Task: estimate the DFT (LDA) result for the (110) surface of sphalerite (zinc(II) sulfide) (5.8 Å film) (remark: doubtful: it includes the strain energy of another functional's geometry).
Answer: surface energy per unit area 0.7 J/m2

Task: estimate the DFT (LDA) result for AlB2-type scandium diboride(11-20) surface [P6/mmm] (7.8 Å film) (remark: doubtful: it includes the strain energy of another functional's geometry).
Answer: surface energy per unit area 3.4 J/m2